Calculated properties

We ran r²SCAN-D4//PBE0-D3(BJ) on the gas-phase reaction AlBrCl2 → AlBrCl + Cl (remark: not checked against measurements) and found that its enthalpy of reaction at 298 K is 469.8 kJ/mol.

When the formation of MoO(SiH$_2$ClO)ClI$_2$ from MoO$_2$I$_2$ and SiH$_2$Cl$_2$ via gas-phase addition is calculated with r²SCAN-D4//ωB97X-D3(BJ) (remark: not checked against measurements), the ΔH$_{rxn}$ at 298 K is -17.5 kJ/mol.

When the gas-phase abstraction Pt(CH3)3Cp + OH → Pt(CH2)(CH3)2Cp + H2O is calculated with PBE0-D3(BJ)//ωB97X-D3(BJ) (remark: the same calculation in ωB97M-V missed its lab check on transition metals' reaction enthalpies), the ΔH$_{rxn}$ at 298 K is -75.4 kJ/mol.

When the gas-phase reaction NiCl2 + H2 → NiHCl + HCl is calculated with ωB97M(2)//PBE0-D3(BJ) (remark: not checked against measurements; the program warned about an electronic state), the enthalpy of reaction at 298 K is 140.7 kJ/mol.

When the gas-phase reaction Al(C2H5)2(CH3O) → Al(C2H5)2 + CH3O is calculated with r²SCAN+rVV10//PBE0-D3(BJ) (remark: not checked against measurements), the enthalpy of reaction at 298 K is 457.8 kJ/mol.

When the gas-phase reaction AlH2(CF3) → AlH + CHF3 is calculated with ωB97M-V//PBE0-D3(BJ) (remark: not checked against measurements), the enthalpy of reaction at 298 K is 90.5 kJ/mol, the ΔG$_{rxn}$ at 298 K and 1 bar is 57 kJ/mol, the ΔG$_{rxn}$ at 500 K and 1 bar is 34 kJ/mol and the ΔG$_{rxn}$ at 700 K and 1 bar is 12 kJ/mol.

We ran r²SCAN-D4//PBE0-D3(BJ) on the gas-phase reaction In(NiPr2)3 → InH(NiPr2)2 + iPrN=CMe2 (remark: not checked against measurements) and found that its enthalpy of reaction at 298 K is 59.3 kJ/mol.

We ran ωB97M-V//PBE0-D3(BJ) on the gas-phase reaction Rh(allyl)(CO)2 + NH3 → Rh(NH2)(CO)2 + propene (remark: not checked against measurements) and found that its enthalpy of reaction at 298 K is 117.5 kJ/mol, its ΔG$_{rxn}$ at 298 K and 1 bar is 106 kJ/mol, its ΔG$_{rxn}$ at 500 K and 1 bar is 98 kJ/mol and its ΔG$_{rxn}$ at 700 K and 1 bar is 89 kJ/mol.

When the gas-phase oxidative addition Ir(hfac)(CO) + NH3 → IrH(hfac)(NH2)(CO) (hfac: hexafluoroacetylacetonate) is calculated with ωB97M-V//ωB97X-D3(BJ) (remark: this method missed its lab check on transition metals' reaction enthalpies; a species has a lower, rearranged form), the ΔH$_{rxn}$ at 298 K is -137.8 kJ/mol, the ΔG$_r$ at 1 bar and 100 °C is -78.9 kJ/mol, the ΔG$_r$ at 1 bar and 200 °C is -63.0 kJ/mol, the ΔG$_r$ at 1 bar and 300 °C is -47.3 kJ/mol and the ΔG$_r$ at 1 bar and 400 °C is -31.8 kJ/mol.

We ran PW6B95-D3(BJ)//ωB97X-D3(BJ) on the gas-phase reaction Hf(N(CH3)2)4 + SiH3NHSiH3 → Hf(N(SiH3)2)(N(CH3)2)3 + HN(CH3)2 (second reactant: a molecular model of an imide bridge; surface modeled: silicon nitride) (remark: not checked against measurements) and found that its ΔH$_{rxn}$ at 298 K is -37.0 kJ/mol.

We ran CCSD(T)//PBE0-D3(BJ) on the gas-phase reaction Te(NMe2)2 + NH3 → Te(NH2)(NMe2) + HNMe2 (remark: not checked against measurements) and found that its enthalpy of reaction at 298 K is 14.2 kJ/mol.

When the gas-phase reaction RuH2(CO)4 → Ru(CO)4 + H2 is calculated with ωB97M(2)//PBE0-D3(BJ) (remark: not checked against measurements), the enthalpy of reaction at 298 K is 111.6 kJ/mol.

When the gas-phase reaction Ru(CO)5 → Ru(CO)4 + CO is calculated with r²SCAN-D4//PBE0-D3(BJ) (remark: the same calculation in ωB97M-V missed its lab check), the enthalpy of reaction at 298 K is 145.1 kJ/mol.

When the insertion reaction WO$_2$Cl$_2$ + SiF$_2$ → WO$_2$(SiClF$_2$)Cl in the gas phase is calculated with CCSD(T)//ωB97X-D3(BJ) (remark: the same calculation in ωB97M-V missed its lab check on transition metals' reaction enthalpies; a species has a lower, rearranged form), the ΔH$_{rxn}$ at 298 K is -102.2 kJ/mol.

We ran CCSD(T)//PBE0-D3(BJ) on the gas-phase reaction Al(EtCp)(CH3)2 → Al(EtCp)(CH3) + CH3 (remark: not checked against measurements) and found that its enthalpy of reaction at 298 K is 321.2 kJ/mol.

We ran PBE0-D3(BJ) on the gas-phase reaction In(nPr)Cl2 → InHCl2 + propene (remark: not checked against measurements) and found that its enthalpy of reaction at 298 K is 118.1 kJ/mol and its reaction entropy at 298 K and 1 bar is 159 J/(mol K).

When the insertion reaction MoO$_2$F$_2$ + SiCl$_2$ → MoO$_2$(SiCl$_2$F)F in the gas phase is calculated with CCSD(T)//ωB97X-D3(BJ) (remark: the same calculation in ωB97M-V missed its lab check on transition metals' reaction enthalpies; a species has a lower, rearranged form), the ΔH$_{rxn}$ at 298 K is -168.2 kJ/mol.

When the gas-phase reaction ZrCp(NMe2)3 + NH3 → ZrCp(NH2)(NMe2)2 + HNMe2 is calculated with r²SCAN-D4//PBE0-D3(BJ) (remark: not checked against measurements), the enthalpy of reaction at 298 K is 2.9 kJ/mol.

When the gas-phase reaction CuI → Cu + I is calculated with r²SCAN-D4//PBE0-D3(BJ) (remark: not checked against measurements), the enthalpy of reaction at 298 K is 276.1 kJ/mol.

We ran CCSD(T)//PBE0-D3(BJ) on the gas-phase reaction SiH3Me → SiHMe + H2 and found that its enthalpy of reaction at 298 K is 234.8 kJ/mol.

When the gas-phase reaction MoCl4(NCMe)2 + H2 → MoHCl3(NCMe)2 + HCl (NCMe: acetonitrile) is calculated with r²SCAN-D4//PBE0-D3(BJ) (remark: not checked against measurements), the enthalpy of reaction at 298 K is 112.7 kJ/mol.

When the gas-phase abstraction reaction of SiHCl$_3$ with CH$_3$ to give SiHCl$_2$ and CH$_3$Cl is calculated with ωB97M-V//ωB97X-D3(BJ), the ΔH$_{rxn}$ at 298 K is 113.6 kJ/mol, the ΔG$_r$ at 1 bar and 100 °C is 105.8 kJ/mol, the ΔG$_r$ at 1 bar and 200 °C is 104.1 kJ/mol, the ΔG$_r$ at 1 bar and 300 °C is 102.8 kJ/mol and the ΔG$_r$ at 1 bar and 400 °C is 101.6 kJ/mol.

When the gas-phase reaction AsH2(NEtMe) → AsH + HNEtMe is calculated with CCSD(T)//PBE0-D3(BJ) (remark: not checked against measurements), the enthalpy of reaction at 298 K is 120.3 kJ/mol.

We ran r²SCAN-D4//PBE0-D3(BJ) on the gas-phase reaction TaCl5 + SiH4 → TaHCl4 + SiH3Cl (remark: not checked against measurements) and found that its enthalpy of reaction at 298 K is 41.4 kJ/mol.

We ran r²SCAN-D4//ωB97X-D3(BJ) on the gas-phase ligand exchange Pt(CH3)2(cod) + Si2H6 → PtH(CH3)(cod) + CH3SiH2SiH3 (cod: 1,5-cyclooctadiene) (remark: not checked against measurements) and found that its ΔH$_{rxn}$ at 298 K is -34.0 kJ/mol.

We ran PBE0-D3(BJ)//ωB97X-D3(BJ) on the gas-phase reaction MoOCl4 + Si(OOH)(OSiH3)3 → Mo(OOSi(OSiH3)3)(OH)Cl4 (second reactant: a molecular model of a hydroperoxide; surface modeled: silica) (remark: not checked against measurements) and found that its ΔH$_{rxn}$ at 298 K is 13.1 kJ/mol.

We ran CCSD(T)//PBE0-D3(BJ) on the gas-phase reaction ZrBr4 + HF → ZrFBr3 + HBr (remark: not checked against measurements) and found that its enthalpy of reaction at 298 K is -13.1 kJ/mol.

When the gas-phase reaction MoH2Cp2 + HOSiH2OSiH2OH → MoH(OSiH2OSiH2OH)Cp2 + H2 (second reactant: a molecular model of a pair of neighbouring silanols; surface modeled: silica) is calculated with r²SCAN-D4//ωB97X-D3(BJ) (remark: not checked against measurements), the ΔH$_{rxn}$ at 298 K is -25.9 kJ/mol.

We ran PW6B95-D3(BJ)//ωB97X-D3(BJ) on the metathesis reaction Rh(CH$_2$CHCH$_2$)$_3$ + SiH$_2$Cl$_2$ → RhH(CH$_2$CHCH$_2$)$_2$ + SiHCl$_2$CH$_2$CHCH$_2$ in the gas phase (remark: not checked against measurements) and found that its ΔH$_{rxn}$ at 298 K is 9.2 kJ/mol.

We ran ωB97M(2)//PBE0-D3(BJ) on the gas-phase reaction Co(tmeda)Cl2 → CoCl2 + tmeda (tmeda: tetramethylethylenediamine) (remark: not checked against measurements) and found that its enthalpy of reaction at 298 K is 226.2 kJ/mol.

When the gas-phase reaction SiI3N(CH3)2 → SiI2N(CH3)2 + I is calculated with r²SCAN-D4//PBE0-D3(BJ), the enthalpy of reaction at 298 K is 265.3 kJ/mol.

When the gas-phase reaction Al(acac)Cl2 → Al(CH3)Cl2 + CH3C(O)CHCO (acac: acetylacetonate) is calculated with PBE0-D3(BJ) (remark: not checked against measurements), the enthalpy of reaction at 298 K is 363.1 kJ/mol and the reaction entropy at 298 K and 1 bar is 217 J/(mol K).